Simulation summary

Ni2Pd3 (space group P4/mmm) was studied in r2SCAN, where its volume per atom equals 13.3 Å³ per atom.
Within r2SCAN, CuGaSi2N4 (space group I-4) is found to have a density ρ of 5.08 g/cm^3 and a cohesive energy (E_coh) of 5.23 eV/atom.